Simulation summary

According to HSE, K3AlF6 in Fm-3m has a calculated minimum vertical gap between the valence and conduction bands of 8.71 eV. At the r²SCAN level, H3MgNi in Pm-3m shows a shear modulus G of 47 GPa and a Young's modulus of elasticity of 125 GPa. At the r²SCAN level, the (100) surface of Fe5PdGa6 in Immm shows an E_vac − E_F of 4.52 eV. According to r²SCAN, AuSbO4 in P21/m has a net magnetic moment μ of 0.00 μB/atom. According to r2SCAN+U, BiNi2ScO6 in R3 has a largest local moment of 1.70 μB and an energy change from FM to the most stable non-FM ordering of -2 meV per magnetic atom. At the r2SCAN+U level, CaTiP2O6 in P312 shows a calculated density of 3.10 g/cc and a ΔE vs. competing phases of 212 meV atom⁻¹. At the r²SCAN level, Ga8Mn2Pd in P4/mmm shows a bulk modulus of 85 GPa. According to r2SCAN+U, MnAlZrO5 in Pbam has a net magnetic moment μ of 0.00 μB/atom. According to HSE06+D3, Cu3PdSbSe5 in P21/m has a calculated energy gap of 0.83 eV. According to r²SCAN, the (01-11) surface of GaMn6Nb6Si4Zn in P3 has a surface energy per unit area of 2.17 J/m^2. According to HSE, Ba6Hf4IrO36Ta7Tl6 in P3m1 has a calculated energy gap of 2.67 eV. According to r2SCAN+rVV10, Co2Hf2In2Pd4Sb3Sc3 in I-4m2 has a shear modulus G of 54 GPa and a Young's modulus of elasticity of 141 GPa.